First-principles data

With r2SCAN+rVV10, we obtain for trigonal SnThI6 (P-31c, trigonal) a calculated least direct gap of 2.82 eV.
Calculations on RbI5 (Cc) with HSE06 yield a calculated least direct gap of 2.15 eV.
With r2SCAN, we obtain for rhombohedral LaBaF5 (R-3m, rhombohedral) a calculated least direct gap of 6.81 eV.
Calculations on rhombohedral Al2Li2TeO7 (R32, rhombohedral) with HSE06 yield a calculated least direct gap of 3.68 eV.